Calculated properties

Within rev-vdW-DF2//r2SCAN+rVV10, the reaction O-H* + benzaldehyde → O-(benzaldehyde·H)* on amorphous SiO₂ with 4.1×10¹⁴ OH/cm² (1.45 nm² cell) (remark: r2SCAN+rVV10 missed its lab check on barriers; one patch of a glass that a learned potential made; the slab has a lower form) is found to have an activation barrier (from the adsorbed state) of 1.34 eV and a transition-state energy (relative to the separated reactants) of 0.07 eV.